rVV10 predicts that InB₂N₃ [#42] has an average volume per atom of 11.3 A^3/atom.

r²SCAN predicts that SrAgSF [#129] (ε_[001] = -2.4%, uniaxial) has a computed Eg (direct) of 1.775 eV.

PBE gives BaSrCu₂O₄ [#38] a length of lattice vector a of 4.060 Å, a b lattice parameter of 3.840 Å, a cell parameter along the c axis of 16.47 Å, a crystal density of 5.383 g/cm3, a mean NN distance of 2.078 Å and a shortest bond length from Cu to its first coordination sphere of 1.882 Å.

rigid-ion Morse (force field) gives ordered Ge₀.₅Si₀.₅O₂ [#65] (biaxially strained by +1% in the (001) plane) an average volume per atom of 9.0 A^3/atom.

SevenNet-l3i5 (machine-learned potential) predicts that ordered SnSe₀.₅S₁.₅ [#166] has an average volume per atom of 25.4 A^3/atom.

LAK gives ordered Ta₀.₅Nb₀.₅P [#44] an average volume per atom of 16.3 A^3/atom.

PBEsol predicts that a sheet of ZrS2 has a lowest optical phonon frequency at Γ (imaginary shown as negative) of 160.0 1/cm.

PBEsol predicts that CaFeH3 [Pm-3m] has a magnetization M of 0.21 μ_B/atom.

r²SCAN+D3(BJ) predicts that SrZrO₂Te [#123] has an orientationally averaged effective hole mass (harmonic average) of 1.943 m₀, a modulus of rigidity (Hill average) of 51.13 GPa, an E_Hill of 130.0 GPa, a C11 of 242.9 GPa and a C12 of 107.1 GPa.

r²SCAN gives CdF₂ [#136] a crystal density of 5.402 g/cm3, a mean NN distance of 2.221 Å, a length of lattice vector a of 5.116 Å, a cell parameter along the c axis of 3.533 Å and a shortest interatomic distance involving Cd of 2.221 Å. In the lab, CdF2 (Fm-3m) shows a density of 6.39 g/cm³.

PBE gives beta-Ge₃N₄ [#176] an average volume per atom of 12.9 A^3/atom.

LDA gives Al₄P₃N [#215] an average volume per atom of 16.9 A^3/atom.

r²SCAN predicts that GeSi₂O₆ [#5] (remark: doubtful: it includes the strain energy of another functional's geometry) has a formation energy from the elements of -2.60 eV atom⁻¹.

LAK predicts that Y2O2Se [P-3m1] (+1% uniaxial strain along [0001]) has an average electron effective mass of 0.67 m₀.

PET-MAD-S 1.6 (machine-learned potential) predicts that CsSnI₂Br perovskite [#123] (remark: without LO-TO splitting) has an ω_max(Γ) of 56 1/cm.

PBEsol gives ordered Mg₀.₅Zn₀.₅O [#156] (biaxially strained by -3% in the (0001) plane) an average volume per atom of 11.5 A^3/atom.